| Formula | Symmetry | Case | Method | Mean nearest-neighbor separation [Å] | Film thickness (nucleus to nucleus) [Å] | Separation of the closest pair of atoms [Å] |
|---|---|---|---|---|---|---|
| CuIrS2(100) surface | P2/m, monoclinic | 17.7 Å slab | HSE06 | 2.305 | 17.03 | 2.183 |
| Sc2PtSn | P21/m | (010) surface, 6.6 Å film | r²SCAN | 2.765 | 5.004 | 2.605 |